{"formula": "Ni₂CuZn₂Al₁₀", "sg": "#38", "xc": "DFT-PBEsol", "density [g/cm³]": 4.19, "energy above competing phases [meV/atom]": 61, "states at Fermi level [per eV per atom]": 0.38}
{"formula": "SmHfZr₄GeNbO₁₆ (001) surface", "sg": "#3", "xc": "DFT-r2SCAN", "surface energy [J/m2]": 1.50}
{"formula": "MoRu₃B₄", "sg": "#187", "xc": "time-dependent r2SCAN", "main peak of electron energy loss by TDDFT [eV]": 27.2}
{"formula": "Bi₂SeS₂", "sg": "#166", "xc": "DFT-HSE06", "theoretical least direct gap [eV]": 1.35}
{"formula": "LuCuO₃", "sg": "#40", "xc": "r2SCAN+U", "density [g/cm³]": 8.22, "energy above competing phases [meV/atom]": 51}
{"formula": "Hf₂Pt₄InSn", "sg": "#164", "xc": "Meep, on r2SCAN", "contrast of the mask's dense lines [%]": 95.0, "mask's difference in best focus between two pitches [nm]": 6.6}
{"formula": "Zn3MoN4", "sg": "P-43m", "case": "temperature: 300", "xc": "Boltzmann equation in PET-MAD, on a structure that the potential relaxed and DFT didn't", "mean lattice thermal conductivity at 300 K by the Boltzmann equation in a learned potential [W/(m K)]": 45.01, "lattice thermal conductivity in its best direction at 300 K by the Boltzmann equation in a learned potential [W/(m K)]": 45.01, "lattice thermal conductivity in its worst direction at 300 K by the Boltzmann equation in a learned potential [W/(m K)]": 45.01, "ratio of the best direction's lattice thermal conductivity to the worst's at 300 K by the Boltzmann equation in a learned potential": 1.00, "mean lattice thermal conductivity with one isotope of each element at 300 K by the Boltzmann equation in a learned potential [W/(m K)]": 51.35, "mean width of the phonons, as a share of their frequency, at 300 K by the Boltzmann equation in a learned potential [%]": 0.74}
{"formula": "Y4Se3S", "sg": "I4/mmm", "xc": "isotropic Eliashberg theory in PBEsol", "superconducting temperature by isotropic Eliashberg theory [K]": 3.9}